{"compound": "Co", "space_group": "Fm-3m", "system": "freestanding 1.8-nm-thick (111)-oriented thin film, 9 atomic layers, 300 K, current along [10-1]", "method": "RPBE on rescaled PBEsol geometries", "remark": "not checked against measurements; a lower magnetic state may have been missed", "ballistic conductance per unit width for a Fermi level shift of -0.2 eV [G₀/nm]": 27.7, "ballistic conductance per unit width for a Fermi level shift of -0.1 eV [G₀/nm]": 27.5, "ballistic conductance per unit width for a Fermi level shift of +0.1 eV [G₀/nm]": 30.3, "ballistic conductance per unit width for a Fermi level shift of +0.2 eV [G₀/nm]": 31.5}